DFT results

1. O vacancy near the interface between monoclinic ZrO₂(001) and amorphous SiO₂, ZrO₂ on top, a-SiO₂ side, 0.6 Å from interface 1, local coordination 1 Si + 1 Zr: HSE06 (remark: one site in one model; a metastable level; this method missed its lab check; includes rebonding) VBM-referenced vertical level of monoclinic ZrO₂, charge 0 to +1 1.58 eV, ionic relaxation energy in charge state +1 after a vertical transition from charge state 0 2.39 eV, ΔQ (+1/0) 13.4 amu^½ Å